BLaS3 (P21/m) by DFT-r2SCAN → mean phonon frequency ⟨ω⟩ for La atoms 91 cm⁻¹, mean phonon frequency ⟨ω⟩ for B atoms 643 cm⁻¹, mean phonon frequency ⟨ω⟩ for S atoms 239 cm⁻¹